Computed values

| formula | space group | functional | result |
|---|---|---|---|
| PtPdSr$_6$ | Amm2 | r²SCAN+rVV10 | 44 component of the elastic stiffness tensor in Voigt notation 13.8 GPa; 55 component of the elastic stiffness tensor in Voigt notation 8.0 GPa; 66 component of the elastic stiffness tensor in Voigt notation 14.8 GPa |
| kyanite (Al$_2$SiO$_5$) | - | r2SCAN meta-GGA | 11 component of the elastic stiffness tensor in Voigt notation 387 GPa; 12 component of the elastic stiffness tensor in Voigt notation 67.2 GPa; 13 component of the elastic stiffness tensor in Voigt notation 112 GPa; 22 component of the elastic stiffness tensor in Voigt notation 394 GPa; 23 component of the elastic stiffness tensor in Voigt notation 107 GPa; 33 component of the elastic stiffness tensor in Voigt notation 377 GPa |
| AlCu$_2$Y$_5$ | I4/mcm | r2SCAN meta-GGA | 11 component of the elastic stiffness tensor in Voigt notation 71.6 GPa; 12 component of the elastic stiffness tensor in Voigt notation 57.4 GPa; 13 component of the elastic stiffness tensor in Voigt notation 46.3 GPa; 33 component of the elastic stiffness tensor in Voigt notation 70.0 GPa; 44 component of the elastic stiffness tensor in Voigt notation 18.9 GPa; 66 component of the elastic stiffness tensor in Voigt notation 17.6 GPa |
| Bi3In4S10 | P-1 | r2SCAN meta-GGA | 11 component of the elastic stiffness tensor in Voigt notation 105 GPa; 12 component of the elastic stiffness tensor in Voigt notation 24.7 GPa; 13 component of the elastic stiffness tensor in Voigt notation 30.3 GPa; 22 component of the elastic stiffness tensor in Voigt notation 84.5 GPa; 23 component of the elastic stiffness tensor in Voigt notation 30.0 GPa; 33 component of the elastic stiffness tensor in Voigt notation 68.4 GPa |
| Zn$_3$Ag$_2$Cu$_2$ | C2/m | r2SCAN meta-GGA | 44 component of the elastic stiffness tensor in Voigt notation 63.2 GPa; 55 component of the elastic stiffness tensor in Voigt notation 32.5 GPa; 66 component of the elastic stiffness tensor in Voigt notation 55.2 GPa; 15 component of the elastic stiffness tensor in Voigt notation -27.2 GPa; 25 component of the elastic stiffness tensor in Voigt notation -1.9 GPa; 35 component of the elastic stiffness tensor in Voigt notation 24.0 GPa |
| Ba3Sr5 | Cmmm | r2SCAN meta-GGA | 44 component of the elastic stiffness tensor in Voigt notation 10.3 GPa; 55 component of the elastic stiffness tensor in Voigt notation 11.1 GPa; 66 component of the elastic stiffness tensor in Voigt notation 9.6 GPa |
| PdNiYLa | Amm2 | r2SCAN meta-GGA | 44 component of the elastic stiffness tensor in Voigt notation 24.8 GPa; 55 component of the elastic stiffness tensor in Voigt notation 35.4 GPa; 66 component of the elastic stiffness tensor in Voigt notation 26.4 GPa |
| VZnP$_2$O$_7$ | P-1 | r²SCAN+U | 24 component of the elastic stiffness tensor in Voigt notation -26.4 GPa; 25 component of the elastic stiffness tensor in Voigt notation -1.3 GPa; 26 component of the elastic stiffness tensor in Voigt notation -3.8 GPa; 34 component of the elastic stiffness tensor in Voigt notation -34.5 GPa; 35 component of the elastic stiffness tensor in Voigt notation 2.3 GPa; 36 component of the elastic stiffness tensor in Voigt notation -9.9 GPa |
| ErSO$_5$H | P2$_1$/c | r2SCAN meta-GGA | 46 component of the elastic stiffness tensor in Voigt notation -9.0 GPa |
| Al$_3$Zn$_2$Zr$_3$ | Cmcm | r2SCAN meta-GGA | 44 component of the elastic stiffness tensor in Voigt notation 67.8 GPa; 55 component of the elastic stiffness tensor in Voigt notation 110 GPa; 66 component of the elastic stiffness tensor in Voigt notation 87.2 GPa |
| Nd$_2$B$_5$ | C2/c | r2SCAN meta-GGA | 46 component of the elastic stiffness tensor in Voigt notation -35.9 GPa |
| Sn$_6$FeY$_2$ | Cmmm | r2SCAN meta-GGA | 44 component of the elastic stiffness tensor in Voigt notation 39.4 GPa; 55 component of the elastic stiffness tensor in Voigt notation 50.4 GPa; 66 component of the elastic stiffness tensor in Voigt notation 44.6 GPa |